DFT results

Calculations on Sb-site Mo (MoSb) in BiSbTe3 [No. 10] (alloy with ordered site occupancies) with r²SCAN+rVV10 yield a nearest-neighbor Mo-Te distance (charge state 0) of 2.85 Å and a molybdenum displacement from the lattice site in the 0 charge state of 0.19 Å.